Simulation summary

r2SCAN meta-GGA gives La2Ni4InSn3 in P-4m2 a bare intraband plasma frequency ħω_p of 4.10 eV, a lowest principal unscreened plasma frequency of 3.40 eV, a lowest plasmon frequency of 13.08 eV, a plasmonic FOM (−Re ε/Im ε) at 633 nm of 0.13, a solar absorptivity of the opaque material of 44 % and a visible light transmittance of a 10 nm film of 38 %.
r2SCAN meta-GGA gives Y4FeGa12 in Im-3m a bare intraband plasma frequency ħω_p of 4.07 eV, a lowest plasmon frequency of 14.41 eV, a plasmonic FOM (−Re ε/Im ε) at 633 nm of 0.19, a solar absorptivity of the opaque material of 33 %, a visible light transmittance of a 10 nm film of 16 % and an average interband dielectric loss factor ε″ over the 800–2500 nm band of 52.
r2SCAN meta-GGA gives ordered SrMg0.5Zn1.5Cu2 in P-4m2 a bare intraband plasma frequency ħω_p of 5.37 eV, a lowest principal unscreened plasma frequency of 4.83 eV, a lowest plasmon frequency of 10.87 eV, a plasmonic FOM (−Re ε/Im ε) at 633 nm of 1.9, a solar absorptivity of the opaque material of 22 % and a visible light transmittance of a 10 nm film of 38 %.
r2SCAN meta-GGA predicts that CuGa5 in I4/mcm has a bare intraband plasma frequency ħω_p of 6.68 eV, a lowest principal unscreened plasma frequency of 5.88 eV, a lowest plasmon frequency of 14.39 eV, a plasmonic FOM (−Re ε/Im ε) at 633 nm of 1.1, a solar absorptivity of the opaque material of 17 % and a visible light transmittance of a 10 nm film of 8 %.
r2SCAN meta-GGA gives TiNiCuIn in F-43m a bare intraband plasma frequency ħω_p of 3.23 eV, a lowest plasmon frequency of 13.80 eV, an onset of interband transitions of 0.33 eV, a solar absorptivity of the opaque material of 49 %, a visible light transmittance of a 10 nm film of 28 % and an average interband dielectric loss factor ε″ over the 800–2500 nm band of 33.
r2SCAN meta-GGA gives UIrB3 in P63/mmc a bare intraband plasma frequency ħω_p of 3.08 eV, a lowest principal unscreened plasma frequency of 2.90 eV, a lowest plasmon frequency of 19.43 eV, a solar absorptivity of the opaque material of 49 %, a visible light transmittance of a 10 nm film of 20 % and a width of the hyperbolic region of 0.00 eV.
r2SCAN meta-GGA gives Zr5Zn4Al in P4/mmm a bare intraband plasma frequency ħω_p of 2.69 eV, a lowest principal unscreened plasma frequency of 1.86 eV, a lowest plasmon frequency of 15.45 eV, a solar absorptivity of the opaque material of 45 %, a visible light transmittance of a 10 nm film of 18 % and a width of the hyperbolic region of 0.00 eV.
r2SCAN meta-GGA gives Al4Ca2IrPt in Amm2 a bare intraband plasma frequency ħω_p of 4.44 eV, a lowest principal unscreened plasma frequency of 3.05 eV, a lowest plasmon frequency of 14.62 eV, a plasmonic FOM (−Re ε/Im ε) at 633 nm of 0.92, a solar absorptivity of the opaque material of 40 % and a visible light transmittance of a 10 nm film of 45 %.
r2SCAN meta-GGA gives AlSn2Sr in P21/m a bare intraband plasma frequency ħω_p of 4.34 eV, a lowest principal unscreened plasma frequency of 1.19 eV, a lowest plasmon frequency of 12.13 eV, a solar absorptivity of the opaque material of 45 %, a visible light transmittance of a 10 nm film of 18 % and a width of the hyperbolic region of 0.92 eV.
r2SCAN meta-GGA predicts that Pd3Zn2 in P4/mmm has a bare intraband plasma frequency ħω_p of 6.13 eV, a lowest principal unscreened plasma frequency of 5.89 eV, a plasmonic FOM (−Re ε/Im ε) at 633 nm of 0.58, a solar absorptivity of the opaque material of 33 %, a visible light transmittance of a 10 nm film of 33 % and a width of the hyperbolic region of 0.00 eV.
r2SCAN meta-GGA gives La2RhPd in P21/m a bare intraband plasma frequency ħω_p of 4.30 eV, a lowest principal unscreened plasma frequency of 3.91 eV, a lowest plasmon frequency of 10.50 eV, a solar absorptivity of the opaque material of 46 %, a visible light transmittance of a 10 nm film of 21 % and a width of the hyperbolic region of 0.00 eV.
r2SCAN meta-GGA predicts that FeNi4Y in P-6m2 has a bare intraband plasma frequency ħω_p of 3.81 eV, a lowest principal unscreened plasma frequency of 3.64 eV, a lowest plasmon frequency of 12.87 eV, a plasmonic FOM (−Re ε/Im ε) at 633 nm of 0.27, a solar absorptivity of the opaque material of 35 % and a visible light transmittance of a 10 nm film of 20 %.